First-principles data

Crystal	Symmetry	Functional	Result
Ce3Na5Se8	R-3m	r²SCAN+rVV10	on-site magnetic moment m_Ce 0.42 μ_B
AlAuSrBa	R3m	r²SCAN+rVV10	on-site magnetic moment m_Ba 0.06 μ_B; on-site magnetic moment m_Au 0.04 μ_B; on-site magnetic moment m_Al 0.06 μ_B
RhNi4Sc	F-43m	r²SCAN	on-site magnetic moment m_Sc -0.13 μ_B; on-site magnetic moment m_Ni 0.63 μ_B; on-site magnetic moment m_Rh 0.61 μ_B
Co2CeGe2	I4/mmm	r²SCAN	on-site magnetic moment m_Ce -0.83 μ_B; on-site magnetic moment m_Co 1.05 μ_B
CrYO4	I4_122	r²SCAN+U	on-site magnetic moment m_Cr 0.80 μ_B
Pu3InBa4O12	Im-3m	r²SCAN	on-site magnetic moment m_Pu 3.28 μ_B
SrLa2Pd	Cmcm	r²SCAN	on-site magnetic moment m_Sr 0.06 μ_B; on-site magnetic moment m_La 0.10 μ_B
Sc2NaCs3Cl9	P-3m1	r²SCAN+rVV10	on-site magnetic moment m_Sc 0.33 μ_B
ReEuH9	Cmcm	r²SCAN	on-site magnetic moment m_Eu 6.76 μ_B
LaRuPF	P4/nmm	r²SCAN	on-site magnetic moment m_La 0.05 μ_B; on-site magnetic moment m_Ru 0.05 μ_B
MnSrCl6	C2/c	r²SCAN+U+rVV10	on-site magnetic moment m_Mn 3.15 μ_B
GaZnFe14	Cmmm	r²SCAN	on-site magnetic moment m_Zn -0.09 μ_B; on-site magnetic moment m_Ga -0.13 μ_B
Pu3CuNa4S8	R-3m	r²SCAN	on-site magnetic moment m_Cu -0.25 μ_B; on-site magnetic moment m_Pu 4.37 μ_B
Ni3Co2	I4/mmm	r²SCAN	on-site magnetic moment m_Co 2.01 μ_B
ZnHf2Sc	I4/mmm	r²SCAN	on-site magnetic moment m_Sc 0.04 μ_B
Nb3CrBa4O12	Im-3m	r²SCAN+U	on-site magnetic moment m_Cr 2.36 μ_B; on-site magnetic moment m_Nb -0.29 μ_B